Relaxed structures from a DFT study of interstitial Ag at the perfect screw dislocation in CdTe (F-43m)

They can include metastable forms and reference structures, such as a clean host or a free molecule. Learned potentials proposed many of the starting structures, and made any amorphous part.

The defect in the dipole's cell (AgCd288Te288, charge +1), relaxed in r2SCAN:
577
Lattice="24.4714 -22.6404 2.3182 23.7863 22.6404 -2.3204 0 0 18.5481" pbc="T T T"
Cd 16.934 11.737 -0.856
Cd 33.029 11.848 -0.906
Cd 30.339 8.066 -0.783
Te 16.933 14.575 -0.811
Te 27.673 7.101 -0.657
Cd 22.296 7.979 -0.654
Te 22.304 10.818 -0.671
Te 30.352 10.9 -0.727
Cd 24.973 11.783 -0.63
Cd 19.602 15.514 -0.553
Te 24.968 14.619 -0.488
Cd 27.636 15.588 -0.53
Te 19.543 18.342 -0.247
Te 27.578 18.418 -0.249
Cd 22.204 19.318 -0.175
Te 2.278 -0.475 0.225
Cd 30.569 -3.249 0.349
Cd 45.15 0.42 0.326
Cd 4.936 0.506 0.279
Cd 14.461 -3.303 0.486
Te 42.485 -0.563 0.459
Te 10.3 -0.44 0.506
Te 4.895 3.332 0.546
Te 36.066 -4.141 0.597
Cd 7.561 4.287 0.749
Cd 39.767 4.207 0.791
Te 7.561 7.121 0.804
Cd 36.043 -6.985 0.915
Cd 37.042 0.401 0.953
Te 39.737 7.039 0.98
Te 37.09 3.242 1.08
Cd 10.246 8.022 1.08
Cd 12.912 11.808 1.132
Te 12.942 3.248 1.292
Te 15.603 7.025 1.341
Cd 34.362 8.063 1.272
Cd 11.918 -6.961 1.403
Cd 12.921 0.412 1.401
Te 34.367 10.894 1.396
Cd 15.624 4.183 1.534
Te 31.69 7.128 1.523
Cd 18.282 7.954 1.54
Te 18.285 10.792 1.469
Te 9.248 -7.953 1.604
Cd 31.662 4.298 1.6
Cd 20.956 11.744 1.644
Cd 28.997 11.826 1.607
Te 11.936 -4.128 1.724
Te 20.988 3.256 1.736
Te 23.651 7.059 1.671
Cd 26.319 8.025 1.665
Te 26.327 10.862 1.683
Cd 38.598 -3.315 1.805
Te 34.423 -0.444 1.823
Te 29.011 3.331 1.78
Cd 23.655 4.223 1.805
Te 20.951 14.58 1.76
Te 28.994 14.662 1.771
Cd 23.618 15.547 1.84
Te 18.356 -0.559 1.862
Cd 6.455 -3.239 1.971
Cd 21.016 0.423 1.992
Cd 29.05 0.504 2.047
Te 26.399 -0.475 2.096
Te 23.559 18.376 2.122
Cd 26.222 19.355 2.094
Te 23.89 -4.262 2.501
Cd 18.532 -3.343 2.528
Cd 26.55 -3.288 2.537
Te 46.518 -0.513 2.613
Te 6.282 -0.449 2.58
Cd 0.924 0.465 2.563
Te 31.94 -4.198 2.704
Cd 24.006 -18.416 2.833
Cd 23.954 -7.089 2.786
Te 15.877 -4.292 2.812
Cd 34.58 -3.193 2.773
Cd 41.083 0.362 2.823
Cd 8.928 0.531 2.829
Te 21.335 -19.388 2.903
Te 26.667 -11.778 2.949
Te 21.288 -8.055 2.857
Te 29.331 -7.982 2.864
Te 23.995 -15.582 2.962
Cd 26.668 -14.615 2.972
Cd 21.301 -10.887 2.98
Cd 29.34 -10.82 3.031
Cd 32.008 -7.04 3.006
Cd 18.634 -14.666 3.091
Te 18.626 -11.834 3.147
Cd 15.925 -7.111 3.107
Te 38.443 -0.668 3.129
Te 41.091 3.211 3.075
Te 8.916 3.354 3.079
Te 34.71 -11.775 3.249
Te 37.383 -7.988 3.273
Cd 38.392 8.016 3.322
Cd 35.72 4.225 3.427
Te 11.587 7.056 3.423
Cd 13.258 -10.803 3.507
Te 35.719 7.064 3.545
Te 14.252 10.834 3.477
Cd 11.591 4.213 3.576
Cd 14.263 7.992 3.636
Te 13.256 -7.967 3.679
Cd 33.027 11.851 3.742
Cd 40.054 -7.136 3.819
Te 14.31 -0.654 3.849
Cd 16.939 11.714 3.779
Te 16.948 14.55 3.813
Te 16.957 3.211 3.88
Te 33.047 3.357 3.89
Te 19.625 7.018 3.876
Cd 30.34 8.066 3.855
Te 30.351 10.901 3.913
Cd 7.884 -7.028 3.95
Cd 19.626 4.178 4.035
Te 27.673 7.103 3.983
Cd 22.295 7.979 3.982
Te 22.302 10.818 3.966
Cd 24.972 11.784 4.006
Te 40.017 -4.31 4.102
Cd 16.955 0.363 4.133
Cd 33.043 0.534 4.134
Te 25.007 3.296 4.137
Cd 27.667 4.269 4.097
Te 24.966 14.62 4.149
Cd 19.609 15.509 4.083
Cd 27.634 15.589 4.106
Cd 10.464 -3.179 4.172
Te 7.819 -4.19 4.253
Te 22.386 -0.509 4.341
Cd 42.669 -3.352 4.406
Te 30.407 -0.453 4.379
Cd 25.045 0.467 4.395
Te 19.558 18.338 4.384
Te 27.577 18.419 4.39
Cd 22.217 19.317 4.459
Cd 22.54 -3.318 4.801
Te 19.882 -4.295 4.862
Te 27.913 -4.224 4.88
Te 2.278 -0.474 4.86
Cd 4.936 0.507 4.915
Cd 30.573 -3.246 4.984
Cd 45.152 0.42 4.959
Te 25.355 -19.346 5.139
Te 25.304 -8.02 5.115
Cd 14.461 -3.303 5.124
Te 42.488 -0.567 5.088
Te 10.3 -0.44 5.143
Cd 19.978 -18.458 5.239
Cd 28.022 -18.374 5.187
Cd 19.942 -7.117 5.172
Cd 27.973 -7.055 5.164
Te 36.06 -4.15 5.217
Te 4.895 3.333 5.185
Te 28.015 -15.54 5.293
Cd 22.646 -14.655 5.286
Te 22.646 -11.82 5.296
Cd 25.317 -10.854 5.261
Te 19.973 -15.621 5.391
Cd 30.688 -14.584 5.429
Te 30.692 -11.745 5.364
Te 17.275 -8.061 5.417
Te 33.373 -7.966 5.351
Cd 39.766 4.2 5.415
Cd 7.561 4.287 5.387
Te 7.561 7.121 5.442
Cd 17.28 -10.892 5.476
Cd 33.373 -10.812 5.544
Cd 36.045 -6.993 5.549
Cd 37.052 0.4 5.567
Te 39.738 7.034 5.609
Te 37.089 3.239 5.696
Cd 10.246 8.021 5.717
Te 14.597 -11.79 5.794
Cd 12.911 11.805 5.768
Te 12.941 3.248 5.929
Cd 34.376 8.033 5.889
Cd 11.919 -6.96 6.041
Cd 12.921 0.413 6.039
Te 15.602 7.026 5.979
Te 34.371 10.871 6.03
Te 18.282 10.796 6.117
Te 9.247 -7.951 6.245
Cd 15.624 4.184 6.171
Cd 31.685 4.292 6.218
Te 31.696 7.124 6.159
Cd 18.281 7.957 6.182
Cd 28.994 11.829 6.243
Te 23.649 7.06 6.308
Cd 26.316 8.028 6.301
Te 26.324 10.864 6.32
Cd 20.955 11.742 6.283
Te 11.936 -4.127 6.361
Cd 38.582 -3.332 6.412
Te 20.985 3.255 6.374
Te 29.028 3.333 6.414
Cd 23.65 4.224 6.443
Te 20.949 14.579 6.401
Te 28.992 14.664 6.408
Te 18.354 -0.56 6.499
Te 34.43 -0.436 6.451
Cd 23.616 15.546 6.479
Cd 6.455 -3.238 6.608
Cd 21.014 0.423 6.629
Te 26.407 -0.473 6.733
Cd 29.061 0.506 6.681
Cd 26.22 19.354 6.734
Te 23.556 18.376 6.764
Te 23.893 -4.26 7.138
Cd 18.53 -3.344 7.165
Cd 26.554 -3.285 7.174
Te 46.52 -0.514 7.248
Te 6.282 -0.448 7.216
Cd 0.927 0.466 7.2
Te 31.94 -4.199 7.343
Cd 23.955 -7.088 7.423
Te 15.876 -4.295 7.449
Cd 34.571 -3.182 7.376
Cd 41.091 0.355 7.445
Te 21.335 -19.388 7.536
Cd 24.006 -18.415 7.467
Te 21.289 -8.055 7.494
Te 29.332 -7.981 7.5
Cd 8.928 0.532 7.466
Te 23.995 -15.582 7.598
Cd 26.667 -14.615 7.609
Te 26.667 -11.778 7.586
Cd 21.301 -10.887 7.616
Cd 32.009 -7.043 7.642
Cd 18.632 -14.668 7.719
Cd 29.339 -10.819 7.668
Cd 15.924 -7.114 7.743
Te 38.453 -0.688 7.747
Te 41.094 3.203 7.701
Te 8.916 3.355 7.716
Te 18.626 -11.836 7.783
Te 34.708 -11.776 7.886
Te 37.383 -7.99 7.911
Cd 38.402 8.015 7.945
Cd 35.684 4.234 7.99
Cd 13.255 -10.808 8.14
Te 11.588 7.058 8.061
Te 14.252 10.838 8.116
Cd 11.591 4.215 8.214
Te 35.728 7.06 8.186
Te 13.255 -7.972 8.315
Cd 14.264 7.995 8.274
Cd 40.068 -7.179 8.439
Cd 16.934 11.73 8.426
Cd 33.028 11.849 8.365
Te 14.31 -0.655 8.486
Te 16.956 3.211 8.518
Te 33.047 3.346 8.53
Te 19.625 7.018 8.515
Cd 30.337 8.067 8.482
Te 30.351 10.901 8.547
Te 16.932 14.569 8.473
Cd 7.881 -7.024 8.588
Te 27.671 7.103 8.617
Cd 22.295 7.98 8.62
Te 22.302 10.818 8.605
Cd 24.971 11.784 8.645
Te 40.06 -4.348 8.67
Cd 19.624 4.178 8.674
Cd 27.67 4.27 8.724
Cd 19.603 15.502 8.723
Cd 27.634 15.589 8.744
Cd 10.464 -3.178 8.809
Cd 16.955 0.363 8.771
Cd 33.059 0.519 8.773
Te 25.009 3.297 8.771
Te 24.965 14.62 8.788
Te 7.819 -4.186 8.891
Cd 42.698 -3.357 9.04
Te 22.386 -0.51 8.976
Te 30.416 -0.451 9.017
Cd 25.045 0.468 9.028
Te 19.548 18.334 9.034
Te 27.577 18.419 9.028
Cd 22.211 19.312 9.102
Cd 22.54 -3.318 9.437
Te 19.883 -4.295 9.499
Te 27.918 -4.222 9.518
Te 2.279 -0.474 9.497
Cd 30.578 -3.243 9.626
Cd 45.16 0.411 9.598
Cd 4.937 0.507 9.552
Te 42.491 -0.572 9.715
Te 25.352 -19.345 9.776
Cd 28.02 -18.374 9.825
Te 25.306 -8.019 9.752
Cd 19.942 -7.118 9.809
Cd 27.974 -7.054 9.801
Cd 14.46 -3.303 9.76
Te 10.3 -0.439 9.781
Te 4.895 3.333 9.822
Cd 19.978 -18.453 9.864
Te 28.014 -15.539 9.93
Cd 22.648 -14.655 9.921
Te 22.645 -11.819 9.933
Cd 25.317 -10.854 9.898
Te 36.046 -4.149 9.867
Te 19.972 -15.62 10.024
Te 30.691 -11.745 10.001
Te 33.37 -7.967 9.989
Cd 39.763 4.212 10.016
Cd 7.561 4.288 10.024
Cd 30.687 -14.583 10.067
Cd 17.279 -10.893 10.111
Te 17.274 -8.062 10.053
Te 7.563 7.123 10.079
Cd 33.373 -10.813 10.182
Cd 36.041 -6.998 10.187
Cd 37.075 0.289 10.185
Te 39.733 7.036 10.245
Te 37.073 3.203 10.316
Te 14.596 -11.792 10.429
Cd 10.248 8.025 10.355
Cd 12.914 11.813 10.407
Cd 34.362 8.047 10.512
Te 12.942 3.249 10.567
Te 15.603 7.027 10.617
Cd 11.918 -6.961 10.676
Cd 12.922 0.413 10.676
Te 34.369 10.881 10.66
Cd 15.624 4.185 10.809
Cd 31.676 4.301 10.848
Te 31.688 7.129 10.791
Cd 18.28 7.96 10.82
Te 18.282 10.799 10.755
Te 9.247 -7.953 10.878
Te 23.65 7.059 10.944
Cd 26.317 8.027 10.937
Cd 20.956 11.743 10.922
Cd 28.995 11.828 10.878
Te 11.936 -4.128 10.997
Cd 38.618 -3.562 10.992
Te 20.986 3.255 11.01
Te 29.022 3.333 11.046
Te 26.326 10.863 10.957
Te 20.948 14.58 11.04
Te 28.993 14.663 11.044
Te 18.355 -0.56 11.136
Te 34.445 -0.454 11.092
Cd 23.652 4.224 11.077
Cd 23.616 15.546 11.117
Cd 6.454 -3.237 11.247
Cd 21.015 0.423 11.265
Cd 29.054 0.507 11.311
Te 26.403 -0.474 11.367
Te 23.554 18.375 11.404
Cd 26.218 19.353 11.372
Te 23.893 -4.261 11.774
Cd 18.53 -3.343 11.801
Cd 26.554 -3.287 11.81
Cd 0.93 0.465 11.837
Te 46.522 -0.518 11.887
Te 6.282 -0.447 11.854
Te 31.954 -4.194 11.978
Cd 24.004 -18.417 12.105
Te 21.288 -8.055 12.13
Te 29.333 -7.98 12.138
Cd 23.954 -7.089 12.059
Te 15.876 -4.294 12.085
Cd 34.599 -3.194 12.077
Cd 41.125 0.306 12.09
Cd 8.929 0.533 12.103
Te 21.327 -19.393 12.167
Te 23.991 -15.583 12.235
Cd 26.665 -14.615 12.246
Te 26.667 -11.779 12.223
Cd 18.629 -14.669 12.348
Cd 21.3 -10.888 12.252
Cd 29.339 -10.819 12.305
Cd 32.009 -7.037 12.282
Te 41.085 3.208 12.341
Te 18.624 -11.837 12.419
Cd 15.924 -7.113 12.379
Te 8.917 3.356 12.353
Te 34.711 -11.771 12.524
Te 38.456 -0.716 12.483
Te 37.382 -7.979 12.55
Cd 38.396 8.027 12.581
Cd 35.675 4.26 12.671
Te 11.588 7.06 12.698
Cd 13.255 -10.806 12.773
Ag 38.309 2.079 12.788
Te 35.719 7.085 12.804
Te 14.252 10.842 12.753
Cd 11.592 4.216 12.851
Cd 14.265 7.998 12.911
Te 13.255 -7.97 12.951
Cd 33.029 11.85 13.003
Cd 40.052 -7.121 13.096
Te 14.311 -0.654 13.123
Cd 30.335 8.069 13.12
Cd 16.932 11.744 13.057
Te 16.929 14.585 13.105
Cd 7.883 -7.026 13.222
Te 16.957 3.211 13.154
Te 33.037 3.347 13.153
Te 19.626 7.019 13.151
Te 22.304 10.818 13.242
Te 30.352 10.902 13.183
Cd 19.626 4.179 13.31
Te 27.671 7.102 13.253
Cd 22.296 7.979 13.257
Cd 24.973 11.783 13.282
Te 39.995 -4.278 13.376
Cd 10.465 -3.178 13.446
Cd 16.956 0.364 13.407
Cd 33.044 0.524 13.392
Te 25.007 3.296 13.407
Cd 27.667 4.269 13.359
Te 24.966 14.619 13.425
Cd 19.602 15.514 13.359
Cd 27.635 15.588 13.381
Te 7.819 -4.188 13.527
Te 22.386 -0.51 13.613
Te 30.406 -0.455 13.645
Cd 42.672 -3.345 13.674
Cd 25.045 0.467 13.664
Te 19.536 18.342 13.665
Te 27.577 18.418 13.665
Cd 22.2 19.314 13.738
Te 19.883 -4.294 14.135
Cd 22.54 -3.318 14.073
Te 2.278 -0.475 14.136
Te 27.917 -4.223 14.153
Cd 45.165 0.409 14.236
Cd 4.936 0.507 14.19
Cd 30.578 -3.248 14.256
Te 25.35 -19.346 14.413
Te 25.305 -8.02 14.389
Cd 19.943 -7.117 14.445
Cd 27.973 -7.055 14.438
Cd 14.461 -3.303 14.397
Te 42.495 -0.565 14.381
Te 10.3 -0.44 14.417
Cd 20.048 -18.433 14.518
Cd 28.02 -18.374 14.461
Cd 25.317 -10.855 14.535
Te 36.056 -4.14 14.515
Te 4.895 3.333 14.457
Te 28.014 -15.54 14.566
Cd 22.646 -14.655 14.559
Te 22.644 -11.82 14.57
Te 30.692 -11.744 14.638
Te 33.373 -7.962 14.627
Te 19.961 -15.611 14.664
Cd 30.687 -14.583 14.703
Cd 17.281 -10.889 14.747
Te 17.275 -8.059 14.69
Cd 7.561 4.288 14.66
Cd 39.797 4.251 14.739
Te 7.562 7.122 14.715
Cd 33.373 -10.808 14.82
Cd 36.044 -6.987 14.83
Te 39.74 7.069 14.882
Cd 36.96 0.523 15.015
Te 37.044 3.385 15.038
Cd 10.247 8.024 14.991
Cd 12.912 11.813 15.045
Te 14.597 -11.784 15.065
Cd 34.358 8.046 15.144
Te 12.943 3.249 15.203
Cd 11.919 -6.961 15.313
Cd 12.922 0.413 15.313
Te 15.604 7.028 15.252
Te 34.368 10.881 15.298
Cd 15.625 4.185 15.445
Te 31.687 7.129 15.427
Te 18.281 10.803 15.384
Te 9.248 -7.952 15.514
Cd 31.67 4.302 15.474
Cd 18.28 7.963 15.454
Cd 28.996 11.827 15.517
Te 11.936 -4.128 15.634
Te 20.988 3.254 15.647
Te 23.651 7.058 15.582
Cd 26.318 8.026 15.575
Te 26.327 10.862 15.594
Cd 20.954 11.745 15.557
Cd 38.562 -3.289 15.719
Te 34.385 -0.455 15.732
Te 29.019 3.331 15.681
Cd 23.653 4.223 15.715
Te 20.947 14.582 15.674
Te 28.994 14.662 15.681
Te 18.355 -0.56 15.773
Cd 23.615 15.547 15.753
Cd 6.454 -3.238 15.883
Cd 21.015 0.422 15.902
Cd 29.057 0.505 15.948
Te 26.404 -0.474 16.003
Te 23.552 18.376 16.037
Cd 26.216 19.353 16.007
Te 23.893 -4.26 16.411
Cd 18.531 -3.343 16.438
Cd 26.553 -3.286 16.445
Te 46.52 -0.516 16.529
Te 6.282 -0.449 16.491
Cd 0.927 0.464 16.476
Te 31.944 -4.193 16.617
Cd 24.006 -18.417 16.744
Cd 23.956 -7.086 16.696
Te 15.876 -4.294 16.722
Cd 34.593 -3.21 16.716
Cd 41.087 0.362 16.742
Cd 8.928 0.532 16.74
Te 21.331 -19.397 16.824
Te 21.29 -8.051 16.767
Te 29.332 -7.981 16.774
Te 23.991 -15.583 16.871
Cd 26.665 -14.616 16.882
Te 26.666 -11.779 16.859
Cd 21.305 -10.882 16.891
Cd 29.339 -10.819 16.942
Cd 32.008 -7.037 16.919
Cd 18.643 -14.653 17.007
Cd 15.924 -7.113 17.017
Te 41.095 3.21 16.997
Te 8.917 3.355 16.989
Te 18.629 -11.825 17.057
Te 38.438 -0.648 17.055
Te 34.71 -11.773 17.16
Te 37.383 -7.982 17.187
Cd 38.411 8.026 17.241
Te 11.588 7.058 17.334
Cd 13.255 -10.805 17.414
Te 14.253 10.838 17.389
Cd 11.591 4.215 17.487
Cd 35.606 4.323 17.519
Te 35.713 7.126 17.459
Cd 14.265 7.995 17.547
Te 13.255 -7.97 17.588
Cd 40.05 -7.116 17.735
Te 14.311 -0.655 17.76
Te 16.957 3.211 17.791
Te 32.987 3.341 17.803
Te 19.627 7.017 17.784
Cd 7.884 -7.026 17.86
Cd 19.627 4.177 17.946
Te 40.003 -4.287 18.01
Cd 16.956 0.363 18.044
Te 25.009 3.296 18.045
Cd 27.671 4.268 17.999
Cd 10.465 -3.178 18.083
Cd 33.034 0.513 18.062
Te 7.82 -4.189 18.163
Cd 42.663 -3.347 18.319
Te 22.387 -0.509 18.25
Te 30.392 -0.456 18.291
Cd 25.046 0.467 18.302
Cd 22.541 -3.318 18.711
Te 19.883 -4.293 18.772
Te 27.91 -4.226 18.791
Te 25.304 -8.02 19.026
Te 25.353 -19.347 19.05
Cd 28.021 -18.374 19.098
Cd 19.944 -7.115 19.083
Cd 27.972 -7.057 19.075
Cd 19.982 -18.449 19.16
Te 28.014 -15.54 19.203
Cd 22.65 -14.654 19.199
Te 22.646 -11.819 19.208
Cd 25.318 -10.855 19.173
Te 19.973 -15.616 19.306
Cd 30.687 -14.583 19.34
Te 30.692 -11.745 19.275
Te 17.275 -8.057 19.328
Te 33.373 -7.964 19.262
Cd 17.282 -10.886 19.389
Cd 33.373 -10.809 19.456
Te 14.597 -11.782 19.705
